Simulation summary

Formula; System; Functional; Remark; Minimum energy thermochemically required for the reaction at 0 K [eV]
reaction Se(CF₃)Cl(g) + e⁻ → Se(CF₃)⁺(g) + Cl(g) + 2e⁻; -; r²SCAN-D4//ωB97X-D3(BJ); not checked against measurements; 12.51
gas-phase ion-pair formation e⁻ + Rh(Me-amd)(C2H4) → Rh(C2H4)⁺ + Me-amd⁻ + e⁻; Me-amd: N,N'-dimethylacetamidinato; PBE0-D3(BJ)//ωB97X-D3(BJ); not checked against measurements; 8.55
Pb(OH)₂⁻ + OH channel of dissociative attachment to Pb(OH)₃ in the gas phase; -; r²SCAN-D4//ωB97X-D3(BJ); not checked against measurements; 0.30
reaction CH₂FCF₃(g) + e⁻ → CH₂FCF₂⁺(g) + F(g) + 2e⁻; parent molecule: 1,1,1,2-tetrafluoroethane; CCSD(T)//ωB97X-D3(BJ); -; 13.72